DFT results

We ran r2SCAN+rVV10 on KAcTe2 (R-3m) and found that its potassium electric field gradient (V<sub>zz</sub>) is -0.38 ×10²¹ V/m², its EFG asymmetry parameter η at the K site is 0.00, its absolute value of the nuclear quadrupole coupling constant of potassium is 0.555 MHz, its highest K NQR frequency is 0.278 MHz, its actinium electric field gradient (V<sub>zz</sub>) is 4.22 ×10²¹ V/m² and its EFG asymmetry parameter η at the Ac site is 0.00.
We ran r2SCAN on triclinic Rh-Zn compound Rh<sub>2</sub>Zn<sub>13</sub> (P-1) and found that its rhodium electric field gradient (V<sub>zz</sub>) is -1.49 ×10²¹ V/m² and its EFG asymmetry parameter η at the Rh site is 0.65.
We ran r2SCAN+U on monoclinic CaCo<sub>3</sub>O(PO<sub>4</sub>)<sub>3</sub> (P2<sub>1</sub>/m) and found that its calcium electric field gradient (V<sub>zz</sub>) is -1.88 ×10²¹ V/m², its EFG asymmetry parameter η at the Ca site is 0.71, its absolute value of the nuclear quadrupole coupling constant of calcium is 1.86 MHz and its highest Ca NQR frequency is 0.377 MHz.
We ran r2SCAN on monoclinic tantalum niobium selenide (TaNb<sub>3</sub>Se<sub>2</sub>) (C2/m) and found that its tantalum electric field gradient (V<sub>zz</sub>) is -18.7 ×10²¹ V/m², its EFG asymmetry parameter η at the Ta site is 0.21, its absolute value of the nuclear quadrupole coupling constant of tantalum is 1433 MHz and its highest Ta NQR frequency is 306 MHz.
We ran r2SCAN+rVV10 on Ba5SiO4Br6 (C2/c) and found that its silicon electric field gradient (V<sub>zz</sub>) is -1.45 ×10²¹ V/m² and its EFG asymmetry parameter η at the Si site is 0.08.
We ran r2SCAN+rVV10 on C12H12Cl2CuN2O10 (P-1) and found that its copper electric field gradient (V<sub>zz</sub>) is -11.0 ×10²¹ V/m², its EFG asymmetry parameter η at the Cu site is 0.02, its absolute value of the nuclear quadrupole coupling constant of copper is 58.7 MHz and its highest Cu NQR frequency is 29.3 MHz.
When Sc4NiIrCu2 (R-3m) is calculated with r2SCAN, the copper electric field gradient (V<sub>zz</sub>) is -0.33 ×10²¹ V/m², the EFG asymmetry parameter η at the Cu site is 0.00, the absolute value of the nuclear quadrupole coupling constant of copper is 1.76 MHz and the highest Cu NQR frequency is 0.880 MHz.
We ran r2SCAN on Sr7Y6SeF30 (R-3) and found that its yttrium electric field gradient (V<sub>zz</sub>) is 5.05 ×10²¹ V/m², its EFG asymmetry parameter η at the Y site is 0.30, its selenium electric field gradient (V<sub>zz</sub>) is 2.81 ×10²¹ V/m² and its EFG asymmetry parameter η at the Se site is 0.00.
We ran r2SCAN on MgPd14Ga (P4/mmm) and found that its magnesium electric field gradient (V<sub>zz</sub>) is -0.17 ×10²¹ V/m², its EFG asymmetry parameter η at the Mg site is 0.00, its absolute value of the nuclear quadrupole coupling constant of magnesium is 0.802 MHz, its highest Mg NQR frequency is 0.240 MHz, its gallium electric field gradient (V<sub>zz</sub>) is -1.01 ×10²¹ V/m² and its EFG asymmetry parameter η at the Ga site is 0.00.
We ran r2SCAN on Ti2AuAl3 (P63/mmc) and found that its titanium electric field gradient (V<sub>zz</sub>) is -2.00 ×10²¹ V/m², its EFG asymmetry parameter η at the Ti site is 0.00, its absolute value of the nuclear quadrupole coupling constant of titanium is 11.9 MHz, its highest Ti NQR frequency is 2.55 MHz, its aluminum electric field gradient (V<sub>zz</sub>) is 0.38 ×10²¹ V/m² and its EFG asymmetry parameter η at the Al site is 0.01.
When hexagonal Zr-Rh compound Zr<sub>5</sub>Rh<sub>3</sub> (P6<sub>3</sub>/mcm) is calculated with r2SCAN, the rhodium electric field gradient (V<sub>zz</sub>) is -3.18 ×10²¹ V/m² and the EFG asymmetry parameter η at the Rh site is 0.22.
When orthorhombic Cu<sub>2</sub>ZnSiSe<sub>2</sub>S<sub>2</sub> (Fmm2) is calculated with r2SCAN, the sulfur electric field gradient (V<sub>zz</sub>) is 9.93 ×10²¹ V/m², the EFG asymmetry parameter η at the S site is 0.22, the absolute value of the nuclear quadrupole coupling constant of sulfur is 16.7 MHz and the highest S NQR frequency is 8.40 MHz.
We ran r2SCAN on tetragonal barium magnesium zinc silicide (BaMgZnSi<sub>2</sub>) (I-4m2) and found that its barium electric field gradient (V<sub>zz</sub>) is 7.76 ×10²¹ V/m², its EFG asymmetry parameter η at the Ba site is 0.00, its absolute value of the nuclear quadrupole coupling constant of barium is 44.3 MHz, its highest Ba NQR frequency is 22.1 MHz, its magnesium electric field gradient (V<sub>zz</sub>) is -0.59 ×10²¹ V/m² and its EFG asymmetry parameter η at the Mg site is 0.00.
When triclinic SrAg(HF<sub>2</sub>)F<sub>4</sub> (P-1) is calculated with r2SCAN, the silver electric field gradient (V<sub>zz</sub>) is -19.2 ×10²¹ V/m², the EFG asymmetry parameter η at the Ag site is 0.27, the strontium electric field gradient (V<sub>zz</sub>) is -2.39 ×10²¹ V/m², the EFG asymmetry parameter η at the Sr site is 0.64, the absolute value of the nuclear quadrupole coupling constant of strontium is 17.6 MHz and the highest Sr NQR frequency is 2.83 MHz.
We ran r2SCAN+rVV10 on monoclinic tantalum platinum selenide (Ta<sub>2</sub>PtSe<sub>6</sub>) (C2/m) and found that its tantalum electric field gradient (V<sub>zz</sub>) is 11.8 ×10²¹ V/m², its EFG asymmetry parameter η at the Ta site is 0.47, its absolute value of the nuclear quadrupole coupling constant of tantalum is 907 MHz and its highest Ta NQR frequency is 190 MHz.
We ran r2SCAN+U+rVV10 on tetragonal strontium lead manganese chloride (SrPbMn<sub>2</sub>Cl<sub>8</sub>) (I-4m2) and found that its strontium electric field gradient (V<sub>zz</sub>) is 2.20 ×10²¹ V/m², its EFG asymmetry parameter η at the Sr site is 0.00, its absolute value of the nuclear quadrupole coupling constant of strontium is 16.2 MHz, its highest Sr NQR frequency is 2.71 MHz, its lead electric field gradient (V<sub>zz</sub>) is 6.19 ×10²¹ V/m² and its EFG asymmetry parameter η at the Pb site is 0.00.
When orthorhombic thulium iron germanide (Tm<sub>3</sub>Fe<sub>2</sub>Ge<sub>3</sub>) (Cmcm) is calculated with r2SCAN, the iron electric field gradient (V<sub>zz</sub>) is 5.96 ×10²¹ V/m² and the EFG asymmetry parameter η at the Fe site is 0.36.
We ran r2SCAN+rVV10 on orthorhombic Ba<sub>2</sub>SbS<sub>3</sub> (Immm) and found that its barium electric field gradient (V<sub>zz</sub>) is 3.82 ×10²¹ V/m², its EFG asymmetry parameter η at the Ba site is 0.13, its absolute value of the nuclear quadrupole coupling constant of barium is 21.8 MHz, its highest Ba NQR frequency is 10.9 MHz, its antimony electric field gradient (V<sub>zz</sub>) is -28.0 ×10²¹ V/m² and its EFG asymmetry parameter η at the Sb site is 0.33.
We ran r2SCAN+rVV10 on tetragonal strontium magnesium chloride (SrMgCl<sub>4</sub>) (I4<sub>1</sub>/a) and found that its strontium electric field gradient (V<sub>zz</sub>) is -0.59 ×10²¹ V/m², its EFG asymmetry parameter η at the Sr site is 0.00, its absolute value of the nuclear quadrupole coupling constant of strontium is 4.33 MHz, its highest Sr NQR frequency is 0.722 MHz, its magnesium electric field gradient (V<sub>zz</sub>) is 0.87 ×10²¹ V/m² and its EFG asymmetry parameter η at the Mg site is 0.00.
When tetragonal Nb-Pt-Sn compound Nb<sub>4</sub>Pt<sub>5</sub>Sn<sub>5</sub> (I-4) is calculated with r2SCAN, the niobium electric field gradient (V<sub>zz</sub>) is 1.32 ×10²¹ V/m², the EFG asymmetry parameter η at the Nb site is 0.22, the absolute value of the nuclear quadrupole coupling constant of niobium is 10.2 MHz and the highest Nb NQR frequency is 1.70 MHz.
We ran r2SCAN+rVV10 on orthorhombic francium rubidium arsenide (FrRbAs<sub>3</sub>) (Fmmm) and found that its francium electric field gradient (V<sub>zz</sub>) is 14.8 ×10²¹ V/m², its EFG asymmetry parameter η at the Fr site is 0.47, its rubidium electric field gradient (V<sub>zz</sub>) is 3.18 ×10²¹ V/m², its EFG asymmetry parameter η at the Rb site is 0.02, its absolute value of the nuclear quadrupole coupling constant of rubidium is 10.3 MHz and its highest Rb NQR frequency is 5.14 MHz.
When tetragonal strontium iridium silver germanide (SrIrAgGe) (P4/nmm) is calculated with r2SCAN, the strontium electric field gradient (V<sub>zz</sub>) is -5.56 ×10²¹ V/m², the EFG asymmetry parameter η at the Sr site is 0.00, the absolute value of the nuclear quadrupole coupling constant of strontium is 41.0 MHz, the highest Sr NQR frequency is 6.83 MHz, the silver electric field gradient (V<sub>zz</sub>) is 13.6 ×10²¹ V/m² and the EFG asymmetry parameter η at the Ag site is 0.00.
We ran r2SCAN+rVV10 on rhombohedral FrCmS<sub>2</sub> (R-3m) and found that its francium electric field gradient (V<sub>zz</sub>) is -41.9 ×10²¹ V/m², its EFG asymmetry parameter η at the Fr site is 0.00, its sulfur electric field gradient (V<sub>zz</sub>) is -0.136 ×10²¹ V/m², its EFG asymmetry parameter η at the S site is 0.20, its absolute value of the nuclear quadrupole coupling constant of sulfur is 0.229 MHz and its highest S NQR frequency is 0.115 MHz.
We ran r2SCAN on LaYGa6 (P-6m2) and found that its lanthanum electric field gradient (V<sub>zz</sub>) is -1.45 ×10²¹ V/m², its EFG asymmetry parameter η at the La site is 0.00, its absolute value of the nuclear quadrupole coupling constant of lanthanum is 7.21 MHz, its highest La NQR frequency is 1.55 MHz, its yttrium electric field gradient (V<sub>zz</sub>) is -0.86 ×10²¹ V/m² and its EFG asymmetry parameter η at the Y site is 0.00.